Calculated properties

PbSiGe2 (space group P-4m2) / PBEsol / density of states within about 0.2 eV of the Fermi level 0.099 states/eV per atom
W5Mo2 (space group Fmmm), ε_biax = +2.25% in the (100) plane / PBE / density of states within about 0.2 eV of the Fermi level 0.520 states/eV per atom / energy relative to the unstrained cell 28.33 meV/atom / mean in-plane stress, positive in tension 12.02 GPa
Ta4GeC3 (space group P-43m), +1.5% uniaxial strain along [001] / r2SCAN / density of states within about 0.2 eV of the Fermi level 0.339 states/eV per atom / energy relative to the unstrained cell 1.857 meV/atom / uniaxial stress, positive in tension 2.500 GPa
tetragonal WSi2 (space group I4/mmm) / TPSS / density of states within about 0.2 eV of the Fermi level 0.090 states/eV per atom